First-principles data

Crystal, Method, Remark, Pairing energy for neutral pair from neutral constituents (energy cost of separating the pair) [eV]
N_S–V_S complex with both defects in the same S plane of free-standing monolayer 2H-MoS2, rev-vdW-DF2, not checked against measurements, 0.09